DFT results

Compound  System  Method  Remark  Product-state bond length of the newly formed Si–In bond [Å]  Product-state bond length of the newly formed H–In bond [Å]
clean InN(0001)-2×2 with In adatoms  reaction SiH4(g) → SiH3* + H* (dissociative adsorption; SiH3 goes to the In adatom and H to the In rest atom) at an adatom and the nearest rest atom (bare In and bare In), 1.30 nm² cell  r²SCAN+rVV10  other bonds change too  3.07  1.74